Calculated properties

amorphous Al2O3 (7.2 F nm⁻²), reaction Al(Me2amd)2* + F* → Al vacancy + AlF(Me2amd)2(g) (Me2amd = N,N'-dimethylacetamidinate) at a top Al atom (originally bonded to 2 O and 2 F), surface area of 1.11 nm² per cell by ωB97M-V//r2SCAN+rVV10 (remark: not checked against measurements; crowded by its periodic images; one patch of a glass that a learned potential made; the surface is metastable, as it has a lower form) -> E_des of the etch product 3.21 eV
amorphous HfO2 (6.7 F nm⁻²), reaction Hf(hfac)3* + F* → Hf vacancy + HfF(hfac)3(g) at a top Hf atom (originally bonded to 5 F and 1 O), surface area of 1.19 nm² per cell by ωB97M-V//r2SCAN+rVV10 (remark: not checked against measurements; a state may be metastable; crowded by its periodic images; one patch of a glass that a learned potential made; the surface is metastable, as it has a lower form) -> E_des of the etch product 4.67 eV
(100) surface of β-ZrF4, reaction Zr(OCH3)2* + 2 F* → Zr vacancy + ZrF2(OCH3)2(g) at a top Zr atom (originally bonded to 6 F), surface area of 1.54 nm² per cell by rev-vdW-DF2//r2SCAN+rVV10 (remark: not checked against measurements; a state may be metastable) -> E_des of the etch product 3.15 eV
LaF3 surface with (0001) orientation, reaction La(PMe3)* + 3 F* → La vacancy + LaF3(PMe3)(g) at a top La atom (originally bonded to 9 F), surface area of 1.33 nm² per cell by rev-vdW-DF2//r2SCAN+rVV10 (remark: not checked against measurements) -> E_des of the etch product 5.31 eV
fluorine-terminated rutile SnO2(110) at 9.3 F nm⁻², reaction Sn(OCH3)* + 3 F* → Sn vacancy + SnF3(OCH3)(g) at a top Sn atom (originally bonded to 5 O and 1 F), surface area of 1.29 nm² per cell by rev-vdW-DF2//r2SCAN+rVV10 (remark: not checked against measurements; a state may be metastable; its electronic state is in doubt; sensitive to the slab's thickness) -> E_des of the etch product 4.71 eV
fluorinated m-HfO2(-111) with 18.3 F/nm², reaction Hf(acac)2* + 2 F* → Hf vacancy + HfF2(acac)2(g) at a top Hf atom (originally bonded to already come out onto the surface, 6.3 Å from its site, and has 6 F), for a reconstructed variant of the surface, lateral cell area 1.31 nm² by HSE06-D3(BJ)//r2SCAN+rVV10 (remark: not checked against measurements; the surface has many rebuilt forms, and lower ones may exist; the surface is metastable, as it has a lower form) -> E_des of the etch product 3.98 eV
F-terminated wurtzite ZnO(10-10) with 11.9 F/nm², reaction Zn(OH)* + F* → Zn vacancy + ZnF(OH)(g) at a top Zn atom (originally bonded to 4 F and 1 O), surface area of 1.34 nm² per cell by r2SCAN+rVV10 (remark: not checked against measurements; the surface is metastable, as it has a lower form) -> E_des of the etch product 3.04 eV
α-AlF3(01-12) at its fivefold site, reaction Al(C2H5)* + 2 F* → Al vacancy + AlF2(C2H5)(g) at a top Al atom (originally bonded to 5 F), 1.92 nm² cell by RPBE//r2SCAN+rVV10 (remark: not checked against measurements; a state may be metastable) -> E_des of the etch product 2.05 eV